Computed values

| compound | symmetry | functional | result |
|---|---|---|---|
| AcCmV2O8 | I-4m2 | HSE | computed lowest direct bandgap 4.33 eV; computed electronic band gap Eg with SOC included 3.79 eV |
| TlCu3Br8 | Pm | r2SCAN+U+rVV10 | Vzz at the Tl nucleus -4.40 ×10²¹ V/m²; EFG asymmetry parameter η at the Tl site 0.31 |
| MnSbSe4 | C2/m | r2SCAN+rVV10 | d(log moment)/d(log volume) 0.47; bulk modulus under hydrostatic loading 30.0 GPa |
| beta-tellurium dioxide | #61 | r2SCAN+rVV10 | b-axis hole mass mh,b 0.79 m_e; a-axis hole mass mh,a 0.91 m_e; c-axis hole effective mass 2.6 m_e |